DFT results

With r2SCAN with HSE06 band edges, we obtain for luzonite-type In0.25Ga0.75N a p type limit above valence band of 0.05 eV and a n type limit below conduction band of -1.72 eV.

With r²SCAN, we obtain for a B2 PdHf(100) slab (top layer Pd, then Hf) a work function of 4.49 eV.

Calculations on a tetragonal beta-bismuth sesquioxide(101) slab (top layer Bi, then O) with r²SCAN yield a filled surface states above valence top of 0.15 eV and a tensile surface stress averaged over directions of -0.3 N/m.

With r2SCAN+U, we obtain for the (111) surface of Rb2NaMoF6 (Fm-3m) (ending in half a plane of Na over RbF3) a filled surface states above valence top of 0.25 eV and a tensile surface stress averaged over directions of -0.2 N/m.

With r2SCAN with HSE06 band edges, we obtain for a missing O atom in hexagonal Tb3WO9B (P6_3, no. 173) (site 6c at 0.2 0.73 0.67) (remark: further charges may be stable) a unpaired electrons (charge +2) of 0.00, a unpaired electrons (charge +1) of 1 and a unpaired electrons (charge 0) of 0.00.

Calculations on a rhombohedral Ga7Te10(01-12) slab (R32, no. 155) (top layer Ga, then Ga and Te, from the bulk band edges) with HSE06 yield an electron affinity of 3.76 eV.

With r2SCAN+rVV10, we obtain for a rhombohedral GdRbSe2(0001) slab (R-3m, no. 166) (top layer half a plane of Rb, then Se) a surface energy of 0.57 J/m2.

Calculations on a Sn antisite on the Be site in chalcopyrite SnBeAs2 (I-42d, no. 122) with HSE06 (remark: further charges may be stable) yield a transition level above valence band (+2/+1) of 1.23 eV, a transition level below conduction band (+2/+1) of 0.10 eV, a transition level above valence band (+1/0) of 1.31 eV and a transition level below conduction band (+1/0) of 0.03 eV.

Calculations on F hopping between interstitial positions in monoclinic zirconium(IV) oxide (singly negative) with HSE06 (remark: The lowest form's or the saddle's largest moves, in the smaller cell and then in HSE06, add up to over 0.8 Å, so HSE06's value is less sure; this method missed its lab check) yield a migration barrier (within the (1 0 0) plane) of 1.27 eV.

Calculations on Fe migration by the vacancy mechanism in ScFe4P2 (P42/mnm) (path: the easiest) with r2SCAN on a learned potential's paths yield a migration barrier of 0.94 eV.

With r²SCAN, we obtain for C hopping between interstitial positions in diamond-cubic elemental silicon (Fd-3m, no. 227) (net charge 0) a migration barrier (in all three dimensions) of 0.65 eV.

Calculations on a dilute Cu solute in SrRu2P2 (I4/mmm) with r²SCAN (remark: it replaces Ru) yield a heat of solution at saturation of 0.79 eV and a change of volume of -3.4 Å³ per solute atom.